First-principles data

crystal  space group  case  functional  wavenumber of the lowest-lying optical phonon at the Brillouin zone centre (negative if imaginary) [cm^-1]
CaSnO3  Imma  -  PBEsol  -38.59
monoclinic Cd6SeS3Te2  C2, #5  [100], [010] shear strain component = +3.6%  r2SCAN  36.88